DFT results

Crystal & Symmetry & Case & Functional & Remark & Result \\
\hline
Al1 Ca3 P3 & Pnma & interstitial Al & HSE & further charges may be stable & transition level ε(3+/2+) measured from the VBM 1.13 eV; transition level ε(3+/2+) measured down from the CBM 0.43 eV; transition level ε(2+/+) measured from the VBM 1.30 eV; transition level ε(2+/+) measured down from the CBM 0.26 eV; transition level ε(+/0) measured from the VBM 1.54 eV; transition level ε(+/0) measured down from the CBM 0.02 eV \\
beta-TeO$_2$ & Pbca & Nb on the Te site & r²SCAN+rVV10 with HSE06 band edges & further charges may be stable & transition level ε(+/−) measured from the VBM 2.28 eV; transition level ε(+/−) measured down from the CBM 1.02 eV \\